First-principles data

amorphous InGaZnO4, O atom (bonded to 4 Zn at 1.91 to 2.07 Å), defect-free, quenched sample 6 by r2SCAN with semicore states (remark: such values missed their lab check; a learned potential made the glass) → ¹⁷O quadrupolar coupling constant C_Q 2.77 MHz